Simulation summary

r²SCAN+U run on NiF3 (space group R-3) finished: max. atomic moment = 1.68 μB, μ_0M_s = 0.27 T, energy change from FM to the most stable non-FM ordering = 10 meV per magnetic atom